DFT-HSE06 predicts that the (010) surface plane of orthorhombic Hf1 S3 Sn1 in Pnma, no. 62 (slab thickness = 7.4 Å) has an ionization energy of 6.35 eV. DFT-r2SCAN gives the (11-20) surface of MgScGaO4 in R3m (8.2 Å film) (remark: doubtful: the cells may differ in a second way, such as a distortion that only some of them made, so their differences needn't come from the stated change) an ionization energy of 5.90 eV. rSCAN gives a 2D form of rhombohedral Ga2 Se1 Te1 in R3m, no. 160 (thickness of 3 layers) (remark: doubtful) an ionization energy of 4.73 eV. DFT-PBEsol predicts that the (10-11) surface of Li3Bi in P63/mmc (11.2 Å film) has an ionization energy of 3.28 eV. Experiment gives Li3Bi (Fm-3m) an ionisation energy of 3.6 eV (photoemissive threshold).